Calculated properties

- Mg2ZnO3 (C2/m), (010) surface, 4.5 Å film: rigid-ion Morse (force field) surface energy per unit area 2.0 J/m2